Computed values

amorphous In2O3, 9 non-hydroxyl O atoms (those within 4 Å of the defect) at interstitial H (charge -1; as a hydroxyl; nearest metals In at 2.6 Å, In at 2.7 Å, In at 2.7 Å, In at 3.2 Å and In at 3.2 Å) by DFT-r2SCAN (remark: not checked against measurements; a learned potential made the glass; it may ionize in a larger cell; metals trap two of the electrons, and in HSE06 such forms are almost never as stable as charge +1; includes a lasting rearrangement of the glass; without the cell's charged background, about 0.2 eV higher per unit of positive charge) => average initial-state O 1s core-level binding energy shift relative to the same atoms in the defect-free structure 0.24 eV